DFT results

crystal & symmetry & case & functional & remark & surface energy [J/m2] \\
\hline
Ag$_2$F$_8$Rh (001) & C2/m, #12 & d$_{slab}$ = 8.7 Å & DFT-LDA & doubtful: it includes the strain energy of another functional's geometry & 0.43 \\